Computed values

HfAg$_{5}$ intermetallic (space group P4/mmm) / GGA-PBEsol / N(E) within ~0.4 eV of E$_{F}$: 0.499 states/eV per atom / highest Γ-point phonon frequency of the simulation cell: 175.3 cm^-1